DFT results

formula; theory; remark; result
single W atom adsorbed on a pseudomorphic Ru bilayer on Pt(111); GGA-PBEsol; "not checked against measurements; the added element's arrangement is assumed"; hopping diffusion barrier E_hop along the lowest-barrier direction 0.641 eV
S monomer on Zr(0001); r²SCAN+rVV10; "this method missed its lab check on barriers; the slab's magnetism may be an artefact"; hopping diffusion barrier E_hop along the lowest-barrier direction 0.228 eV
Y_1 on monolayer WS₂; rev-vdW-DF2; "the same calculation in r2SCAN+rVV10 missed its lab check on barriers; assumes that the spin changes freely along the path"; hopping diffusion barrier E_hop along the lowest-barrier direction 0.497 eV
a single Al adatom on bare CoSi2(111), ending in a Si-Co-Si trilayer; RPBE; the same calculation in r2SCAN+rVV10 missed its lab check on barriers; hopping diffusion barrier E_hop along the lowest-barrier direction 0.994 eV
isolated gold adatom on the (111) surface of iridium subjected to 3% tensile biaxial strain; RPBE; not checked against measurements; hopping diffusion barrier E_hop along the lowest-barrier direction 0.153 eV
isolated platinum adatom on the (100) surface of copper subjected to 3% tensile biaxial strain; r²SCAN+rVV10; not checked against measurements; "hopping diffusion barrier E_hop along the lowest-barrier direction 1.114 eV; activation barrier for atomic exchange between the adatom and the surface layer 0.510 eV"